Simulation summary

- interstitial H near the interface of nitrided SiO2 on the polar faces of 4H-SiC, 3.5 Å into the amorphous SiO2 from interface 1, the Si face, (0001), of 4H-SiC against nitrided SiO2, bonded to 1 O at charge +1, bonded to 1 Si at charge -1: DFT (r2SCAN) (remark: one site in one model; its depth differs with its charge; the same calculation in HSE06 missed its lab check) (+1/-1) charge transition level above the VBM of 4H-SiC 1.83 eV
- pristine amorphous HfO2 surface, reaction Hf* + NbF5(g) → [1 Nb in Hf's place, with 1 F adsorbed]* + HfF4(g) at a top Hf atom (originally bonded to 5 O), 1.19 nm² slab cell: RPBE//r²SCAN+rVV10 (remark: not checked against measurements; one patch of a glass that a learned potential made) energy of reaction for the conversion -1.05 eV
- In2O3 (amorphous), O atom (bonded to 3 In; 1.71 Å from the defect) at interstitial H (charge +1; as a hydroxyl; nearest metals In at 2.6 Å, In at 2.7 Å, In at 2.8 Å, In at 2.9 Å and In at 3.1 Å): DFT (r2SCAN) (remark: not checked against measurements; a learned potential made the glass; without the cell's charged background, about 0.2 eV higher per unit of positive charge; with the core hole its sign may differ) O 1s binding energy shift in the initial-state approximation, relative to the O mean in the pristine film 0.27 eV, initial-state oxygen 1s core-electron binding energy minus that of the same atom without the defect 0.46 eV
- CH3C_ads on iridium (211): r²SCAN+rVV10//rev-vdW-DF2 (remark: the same calculation in rev-vdW-DF2 missed its lab check) ΔEf [CH4(g)/H2(g) reference] 0.80 eV
- clean Si(001)-2×1, with one As atom just under the site, reaction PH3(g) → PH2* + H* (dissociative adsorption) at the two atoms of one dimer (bare Si and bare Si), 2.36 nm² cell: transition-state theory on HSE06-D3(BJ)//r²SCAN+rVV10 (remark: r2SCAN+rVV10 missed its lab check on barriers; its electronic state is in doubt) log10(k/s⁻¹) from the adsorbed state at 1000 °C 9.4
- the reaction Ru(EtCp)2* → Ru(cyclo[C(CHCH3)CHCHCHCH])(EtCp)* + H* on Ru(0001) precovered with 7.5 NH per nm², 1.59 nm² cell: RPBE//rev-vdW-DF2 (remark: it binds differently on the clean surface) coverage-induced shift of the transition-state energy from its clean-surface value, both relative to the gas phase 1.15 eV
- an isolated pair of neutral Ar and Br atoms, lowest electronic state found, relative to the separate atoms: scalar-relativistic r²SCAN (remark: not checked against measurements) energy relative to the separated atoms at R = 3 Å 0.001 eV
- amorphous In-Ga-Zn-O (In:Ga:Zn = 1:2:1), O atom (bonded to 1 In and 2 Ga at 1.86 to 2.19 Å), no defects, quench #1: LAK on r²SCAN geometries (remark: such values missed their lab check; a learned potential made the glass) C_Q(¹⁷O) 4.46 MHz
- SiH2(NHtBu)2 adsorbed on bare Mo(110), adsorbed without dissociation, 0.65/nm²: vdW-DF2 (remark: the same calculation in r2SCAN+rVV10 missed its lab check; at best metastable, as a reacted form is lower in r2SCAN+rVV10) E_ads (negative for stable adsorption) -1.93 eV
- Pt(111) with 8.4×10¹⁴ O/cm² on its terrace, etch step *PtO + *O → PtO2(g) (the Pt is an adatom, and takes O from the terrace), 1.07 nm² slab cell: RPBE//r²SCAN+rVV10 (remark: not checked against measurements; the saddle may be that of another motion) energy barrier 0.36 eV, activation energy of the reverse reaction, measured from the adsorbed products 1.93 eV, effective barrier including desorption, defined as the largest rise from any state to a later state 0.42 eV
- Si(NH2)2(OH)-OSiH3 + F⁻ reaction in water (Si–O cleavage, silicon oxynitride cluster model), 3 added explicit waters, c(etchant) = 1 mol/L, along the associative path: ωB97M-V/C-PCM//B3LYP-D4 (remark: this method missed its lab check) complexation free energy at 25 °C (reactant complex minus separated reactants) 24.5 kJ mol⁻¹, G(TS1) − G(separated reactants) for Si–F formation at 25 °C 55.8 kJ mol⁻¹, Gibbs free energy of the intermediate (adduct) relative to the separated reactants at 25 °C 25.7 kJ mol⁻¹, relative free energy of TS2 at 25 °C (Si-O cleavage, separated reactants taken as zero) 65.3 kJ mol⁻¹, relative free energy of the product complex (PC) at 25 °C, with the sum of the isolated reactants set to zero 17.8 kJ mol⁻¹
- transition state of the gas-phase protolysis MoH2Cp2 + HI → MoHCp2I + H2, on the singlet potential energy surface: ωB97X-D3(BJ) H–H bond-forming distance 0.78 Å, Mayer bond order (MBO) of the H–H bond being formed 0.79
- the reaction 3 Ir(CH2CHCH2)(CO)3(g) + 5/3 Si3H8(g) → Ir3Si5(s) + 3 CH3CHCH2(g) + 9 CO(g) + 31/6 H2(g): ωB97M-V with measured sublimation enthalpies and rev-vdW-DF2's formation energy of the solid (remark: this method missed its lab check) reaction enthalpy ΔH at T = 298 K -4.59 eV
- a-InGaZnO4 surface, OH coverage 6.9 nm⁻², reaction O-GaMe2* + H2O → O-GaMe(OH)* + CH4 (co-reactant's ligand exchange; following O-H* + GaMe3 → O-GaMe2* + CH4; the grafted Ga is bonded to two O of the surface), in-plane supercell area 1.16 nm²: ωB97M-V//r²SCAN+rVV10 (remark: not checked against measurements; one patch of a glass that a learned potential made) ΔE_ads before reaction (negative if bound) -0.94 eV, energy of reaction from isolated reactants to isolated products, at the best site identified -1.28 eV
- the gas-phase reaction Nb(NMe2)5 + HF → NbF(NMe2)4 + HNMe2: transition-state theory on ωB97M(2)//PBE0-D3(BJ) (remark: not checked against measurements; the reactants first form a complex; the barrier from the reactants' complex may be much higher) log10 of the rate per molecule in s⁻¹ at a co-reactant partial pressure of 100 Pa and 300 °C 6.6, log10 of the rate per molecule in s⁻¹ at a co-reactant partial pressure of 100 Pa and 400 °C 6.1
- one Pt atom on free-standing monolayer 1H-WSe2 with O in place of one Se of the upper face: RPBE on r²SCAN+rVV10 geometries (remark: not checked against measurements) Eb(top→bottom) through the sheet, referenced to the landing site 2.82 eV, ΔE‡ for upward passage through the sheet, relative to the landing site on the lower face 3.04 eV
- C10H16N2O8(aq) ⇌ H⁺(aq) + C10H15N2O8⁻(aq), ligand, in any protonation state: ethylenediaminetetraacetate: ωB97M-V/SMD//B3LYP-D4 with 12 explicit outer waters (remark: the method's mean absolute error on like measurements is 1.1 log units) pKa value at 25 °C 0.4, standard Gibbs free energy of reaction at 25 °C 2.4 kJ mol⁻¹
- amorphous Ga-Zn oxide (Ga:Zn = 1:2), Zn atom (bonded to 4 O; 3.55 Å from the defect) at an O vacancy (charge 0; the missing O was bonded to 2 Ga and 1 Zn; nearest metals Ga at 1.5 Å, Ga at 1.6 Å, Zn at 2.0 Å, Zn at 2.7 Å and Zn at 3.6 Å): DFT (r2SCAN) (remark: not checked against measurements; a learned potential made the glass; with the core hole its sign may differ) Zn 1s binding energy shift in the initial-state approximation, relative to the Zn mean in the pristine film 0.27 eV, initial-state zinc 1s core-electron binding energy minus that of the same atom without the defect 0.00 eV
- LaBr⁺ + Br dissociation pathway of isolated LaBr2⁺: ωB97M-V//ωB97X-D3(BJ) (remark: not checked against measurements) E_diss at 0 K 4.20 eV
- O⁻ + RuBr dissociation channel of isolated RuOBr⁻: ωB97M-V//ωB97X-D3(BJ) (remark: not checked against measurements; unsure, as CCSD(T) disagrees) E_diss at 0 K 5.42 eV
- fragmentation of gaseous Nb(SH)3 into Nb(SH)2 and SH⁻ upon electron capture: CCSD(T)//ωB97X-D3(BJ) (remark: not checked against measurements; the neutral has a lower form) Eth (thermochemical, 0 K) 1.30 eV
- elementary step TiI* + H* → Ti* + HI* on Al3Ti(110) with Al termination: rev-vdW-DF2 (remark: this method missed its lab check; a lower minimum lies just before the saddle) Ea relative to separately adsorbed reactants 2.20 eV
- Al (Fm-3m), Mn-F pair (Mn on Al's site and F off-centre on a vacant Al site), 108-site supercell, 4.26 Å apart, on lattice sites 2.82 Å apart, sharing no host neighbours, F beside 3 Al: DFT (r2SCAN) μ(Mn) 3.37 μ_B, μ(F) 0.00 μ_B
- gas-phase silylation reaction Rh(CH2CHCH2)3 + SiH2Cl2 → Rh(CH2CHCH2)2(SiHCl2) + CH3CHCH2: r²SCAN-D4//ωB97X-D3(BJ) (remark: not checked against measurements) 298 K reaction enthalpy -68.5 kJ mol⁻¹
- SiFI* on Si-terminated Mo3Si(110): rev-vdW-DF2 net charge of the adsorbed species by Bader analysis -0.19 e, ΔΦ upon adsorption (1 adsorbate per 1.35 nm²) 0.16 eV, highest harmonic vibrational frequency of the adsorbate 822 cm⁻¹
- second intermediate in the aqueous oxidation of the Si-H bond of Si(GeH3)2(OH)-H (a cluster model of SiGe) by peracetic acid, 3 further explicit waters, etchant at 1 mol/L, multistep oxidation; at this point: adduct: ωB97M-V/SMD//B3LYP-D4 Si–H(leaving group) Wiberg bond index 0.92, central Si atomic charge (IAO) 0.69 e, IAO partial charge of the leaving hydrogen atom -0.14 e
- clean (010) facet of β-Ga2O3, reaction Ga(hfac)* + Hhfac(g) → Ga(hfac)2* + H* (on O) at a top Ga atom (originally bonded to 3 O), 1.37 nm² slab cell: RPBE//r²SCAN+rVV10 (remark: not checked against measurements; a state may be metastable; crowded by its periodic images; the surface is metastable, as it has a lower form) ligand-uptake reaction energy -1.91 eV
- bare, unpassivated (110) NiAl, surface Al atom (bonded to 6 Ni and 2 Al, and to O of the adsorbate; 0.4 Å above the adsorbate-free surface's top heavy atom) beside intact adsorbed SiMe3(OMe), at a coverage of 1.08/nm²: r²SCAN ΔSCF on r²SCAN+rVV10 geometries (remark: its lab check passed, but had no case like this; its calibration, in a metal, may not carry over) binding energy of the Al 2p3/2 photoemission line (zero at the Fermi level, calibrated using one measured line) 72.87 eV
- isolated neutral Ga–W atom pair, pair potential normalized to the Coulomb repulsion of the bare nuclei, lowest electronic state obtained: scalar-relativistic r²SCAN (remark: not checked against measurements) φ(r = 0.35 Å) 0.0847, φ(r = 0.4 Å) 0.0654, φ(r = 0.45 Å) 0.0516, φ(r = 0.5 Å) 0.0412, φ(r = 0.6 Å) 0.0262, φ(r = 0.7 Å) 0.0167
- α-SnO (P4/nmm), Ta on Sn's site: hybrid DFT (HSE06) r_min(Ta–O), charge state q = +2 1.94 Å, displacement of Ta from the lattice site in charge state +2 0.32 Å, r_min(Ta–O), charge state q = +1 1.95 Å, displacement of Ta from the lattice site in charge state +1 0.45 Å
- phosphosilicate glass (PSG) with P:Si = 1:8 (Si32P4O74 model), reaction P-O + HCl → P-Cl + H-O of one molecule with one P-O bond, initial state with the molecule next to a single representative bond, d(P–O) = 1.56 Å, ∠P–O–Si = 144°, attacked P bonded to 4 O, leaving O to 1 P + 1 Si: r²SCAN+rVV10 (remark: the glass is a bond-switching model) distance between the attacked P and the leaving O 1.55 Å, separation between the P under attack and the incoming molecule's Cl 4.31 Å, Cl(molecule)–H(transferred) distance 1.31 Å, internuclear distance r from the migrating H to the leaving-group O 4.30 Å
- dissociative electron ionisation of an isolated FeH(CO)2 molecule into FeH(CO)⁺, neutral CO and 2 outgoing electrons: r²SCAN-D4//ωB97X-D3(BJ) (remark: not checked against measurements; a ground state's spin is unsure) Eth (thermochemical, 0 K) 9.29 eV